Simulation summary

Task: estimate the HISS result for the Ag<sub>In</sub> defect in bixbyite In<sub>2</sub>O<sub>3</sub> (In site with O coordination number 6 and average bond distance 2.18 Å, supercell moment 1 μB for charge +1, 0 μB for charge 0, metastable atomic arrangement for charge 0) (remark: this method missed its lab check).
Answer: (1+/0) donor level above the valence band 1.24 eV and (1+/0) donor level below the conduction band 2.31 eV

Task: estimate the rev-vdW-DF2 result for CH<sub>2</sub>CCHCC on Al-terminated NiAl(100) (remark: this method missed its lab check).
Answer: ΔE<sub>f</sub> [CH<sub>4</sub>(g)/H<sub>2</sub>(g) reference] 5.76 eV

Q: What does harmonic transition-state theory on RPBE//rev-vdW-DF2 give for dissociation of adsorbed Si<sub>2</sub>Cl<sub>6</sub> into adsorbed SiCl<sub>2</sub>SiCl<sub>3</sub> and adsorbed Cl on Ni-terminated δ-Ni<sub>2</sub>Si(100), axes ordered b < a < c, at a CO precoverage of 3.8 nm⁻² (in-plane cell area 1.05 nm²) (remark: the layer rearranges into a higher form than its reference, and a lower one may exist; DFT didn't follow the whole path; may be too fast, as any rise to the separated fragments isn't counted; the reactant is unbound in this method, so this means little)?
A: The log10(k<sub>1</sub>/s⁻¹), forward step, T = 200 °C is -1.3, the log10(k<sub>1</sub>/s⁻¹), forward step, T = 300 °C is 0.9 and the log10(k<sub>1</sub>/s⁻¹), forward step, T = 400 °C is 2.5.

Task: estimate the BEEF-vdW on rev-vdW-DF2 geometries result for an ordered monolayer of the carboxylic acid C7HF5O2 (R-COOH → RCOO* + ½ H2, R = pentafluorophenyl) on Ru(0001) (clean surface) (2-molecule cell, 3.97 molecules/nm²) (remark: this kind of calculation missed its lab check; such changes were mostly too negative).
Answer: work function difference (coated minus uncoated) 0.20 eV

Task: estimate the r2SCAN+rVV10 result for an unsupported (001) nanosheet comprising 6 cationic layers of orthorhombic Pca21-ZrO<sub>2</sub> (polar axis along c, uptake of 1 HCl per face per 27 Å² cell, face polarity as cut) (remark: not checked against measurements; the film left that phase as it relaxed, and what it became depends on the search; sensitive to the arrangement of H; the k-mesh can miss a band edge).
Answer: electron affinity χ of the positively poled surface 4.16 eV

Task: estimate the DFT-r2SCAN result for the interfacial boron interstitial in coincidence-matched CoSi<sub>2</sub>(111)/3C-SiC(111) with Si termination on both slabs (solute at the most stable interstitial site, one per 1.10 nm², 9:13 coincidence cell, 13.9° rotation, SiC strained by 1.5% and 1.5%) (remark: not checked against measurements; an idealized interface, with no sites tried inside the SiC; it's nearly two separate defects in one place).
Answer: segregation energy from its most stable form, which pushes one Co off its site into an interstice, in bulk CoSi2 (negative if bound) -1.41 eV

Q: What does rev-vdW-DF2 give for SiH<sub>2</sub>Cl on TaSi<sub>2</sub>(10-12) with Si termination and an Br precoverage of 7.9 per nm² (in-plane cell area 1.53 nm²) (remark: this method missed its lab check on clean surfaces; the surface itself rearranges; the layer rearranges into a higher form than its reference, and a lower one may exist; an adsorbed state may be short-lived; the layer has a lower arrangement that the search missed; may include a further rebuilding of the surface)?
A: The formation energy referenced to gas-phase SiH<sub>4</sub>, HCl and H<sub>2</sub> is -0.58 eV and the change in adsorption energy relative to the clean surface (positive = weaker binding) is 1.19 eV.

Q: What does binary-encounter-Bethe (BEB) theory on G0W0 levels//ωB97X-D3(BJ) give for gaseous MoI2 (name: molybdenum diiodide) (remark: not checked against measurements)?
A: The total electron-impact ionization cross section at the peak is 17.3 Å² and the incident electron energy at maximum ionization cross section is 56 eV.

Task: estimate the harmonic transition-state theory on r2SCAN+rVV10//rev-vdW-DF2 result for Pt(CH<sub>2</sub>CHCH<sub>2</sub>)<sub>2</sub>* → Pt(CH<sub>2</sub>CHCH<sub>2</sub>)(CH<sub>2</sub>CHCH)* + H* on Si-terminated PtSi(011) (b < a < c) with 15.8 Si nm⁻² preadsorbed (in-plane cell area 1.58 nm²) (remark: the same calculation in rev-vdW-DF2 missed its lab check on clean surfaces' barriers; the surface itself rearranges; the layer rearranges into a higher form than its reference, and a lower one may exist; the search may have missed a lower arrangement of the layer; may be too fast, as any rise to the separated fragments isn't counted).
Answer: log10(k<sub>1</sub>/s⁻¹), forward step, T = 200 °C -1.6, log10(k<sub>1</sub>/s⁻¹), forward step, T = 300 °C 0.9, log10(k<sub>1</sub>/s⁻¹), forward step, T = 400 °C 2.7 and log10 of the reactive sticking coefficient at 300 °C 0.0

Q: What does rev-vdW-DF2 give for an ordered monolayer of the alkene C20H40 (C-H* + R-CH=CH2 → C-CH2CH2R*, R = octadecyl) on diamond(111), with one H on each top C atom (3.65 molecules per nm², 1 per cell) (remark: this kind of calculation missed its lab check)?
A: The monolayer thickness (top atom of the uncoated surface to top atom of the molecules, excluding H) is 18.1 Å.

Q: What does DFT-r2SCAN give for the V_Ni–I complex in AlNi<sub>3</sub> [Pm-3m, no. 221] (I coordinated by 11 Ni and 1 Al, one Al displaced from its site onto the Ni sublattice, vacancy formation energy included, I referenced to I2 gas and removed Ni to elemental Ni) (remark: not checked against measurements; run without spin, though r2SCAN would give the crystal moments)?
A: The solution energy E<sub>sol</sub> excluding zero-point energy is 3.06 eV and the ZPE-corrected solution energy is 3.08 eV.

Q: What does r2SCAN+rVV10 give for the reaction O-H* + SiCl4 → O-SiCl3* + HCl (first ligand exchange) on hydroxylated β-Ga2O3(010), with 5.8 terminal OH and 5.8 bridging OH per nm² (1.37 nm² cell)?
A: The top of the slab's occupied states referenced to vacuum before the step is -6.92 eV, the lowest unoccupied orbital energy of the unreacted slab on the vacuum scale is -3.52 eV, the E<sub>HOMO</sub> (slab, vs. vacuum, after reaction, any gas product removed) is -7.45 eV and the post-reaction slab LUMO (vs. vacuum, any volatile product removed) is -4.03 eV.

Task: estimate the HSE06-D3(BJ)//r2SCAN+rVV10 with a ωB97M-V cluster correction result for the etch step (*O)3SiF + HF(g) + NH3(g) → (*O)2SiF2 + *OH + NH3(g) (HF breaking the Si-O back bond, with NH3 as the proton's relay) on α-quartz SiO<sub>2</sub>(10-10) with 7.6 × 10¹⁴ vicinal silanols cm⁻² (simulation cell of 1.31 nm²) (remark: not checked against measurements; a better way to the gas may need less; the reference surface relaxed to a lower form).
Answer: desorption energy of the gas-phase product 0.33 eV

Q: What does RPBE//rev-vdW-DF2 give for the surface reaction CH<sub>2</sub>CCH<sub>2</sub>* → CH<sub>2</sub>CCH* + H* over η2-CuAl(001) (Al/Cu termination, b < c < a setting) (remark: not checked against measurements)?
A: The energy change of the surface reaction, each species adsorbed on its own is 0.94 eV.

Q: What does ωB97M-V//ωB97X-D3(BJ) give for the reactant-side complex (gas-phase protolysis, Ga(C<sub>2</sub>H<sub>5</sub>)(NH<sub>2</sub>)<sub>2</sub> + NH<sub>3</sub> → Ga(NH<sub>2</sub>)<sub>3</sub> + C<sub>2</sub>H<sub>6</sub>) (multiplicity: singlet) (remark: not checked against measurements)?
A: The enthalpy minus the summed enthalpies of the isolated reactants, all at 298 K is -56.4 kJ mol⁻¹.

Task: estimate the RPBE on rescaled r2SCAN geometries result for the Mn-O pair (Mn on Co's site and interstitial O) in Co [Fm-3m] (108-site supercell, 3.09 Å apart, sharing 3 host neighbours, O beside 6 Co, parallel moments) (remark: not checked against measurements).
Answer: binding energy E<sub>b</sub> (positive values indicate an attractive interaction) -0.014 eV